First-principles data

formula & space group & system & method & remark & isotropic hyperfine parameter a(⁶⁹Ga) [MHz] & dipolar hyperfine coupling T(⁶⁹Ga) (A∥ = A$_{iso}$ + 2T) [MHz] \\
\hline
wurtzite GaN & P63mc & B on Ga's site next to Fe on Ga's site, charge +1, spin 3, about C1 symmetry, nucleus: Ga with 4 N at 1.93 to 1.94 Å, 4.49 Å from the atom with the most spin & PBEsol on HSE06 geometries & a state with opposed spins is lower; not HSE06's ground state; the isotropic part lacks core polarization & -13.3 & 0.41 \\
β-gallium oxide & - & Li incorporated on the Ga sublattice (LiGa), charge -1, spin 1/2, on the Ga site with 4 O at a mean 1.84 Å, about Cs symmetry, nucleus: Ga with 4 O at 1.78 to 1.88 Å, 3.48 Å from the atom with the most spin, mean of 2 alike & HSE & the isotropic part lacks core polarization & -3.04 & 0.38 \\
monoclinic ZrO2 & P21/c & Ga on Zr's site next to Ge on Zr's site, charge 0, spin 1/2, about C1 symmetry, nucleus: Ga with 4 O at 1.89 to 1.94 Å, part of the defect, 2.46 Å from the atom with the most spin & DD-PBE0 on HSE06 geometries & a lower, rearranged state exists; the isotropic part lacks core polarization & -65.0 & -1.63 \\
ZB gallium arsenide & - & vacancy–Si complex (VAs–SiAs), charge +1, spin 1/2, about Cs symmetry, nucleus: Ga with 1 Si at 2.35 Å and 2 As at 2.42 Å, 4.32 Å from the atom with the most spin & PBEsol on HSE06 geometries & this charge is never the stable one; the isotropic part lacks core polarization & 9.37 & 13.6 \\
rutile titanium dioxide & - & Ga–Al complex (GaTi–AlTi), charge -1, spin 1/2, about C1 symmetry, nucleus: Ga with 6 O at 1.94 to 2.06 Å, part of the defect, 2.06 Å from the atom with the most spin & r2SCAN on HSE06 geometries & this charge is never the stable one; the isotropic part lacks core polarization; in a test radical the isotropic part was over 25% off the all-electron value & -54.5 & -0.99 \\
cubic gallium phosphide & - & Zn–Zn complex (ZnGa–ZnGa), charge -1, spin 1/2, about C2v symmetry, nucleus: Ga with 4 P at 2.34 to 2.37 Å, 4.5 Å from the atom with the most spin, mean of 4 alike & r2SCAN on HSE06 geometries & probably depends on the cell's size; the isotropic part lacks core polarization; in a test radical the isotropic part was over 25% off the all-electron value & -16.3 & -0.62 \\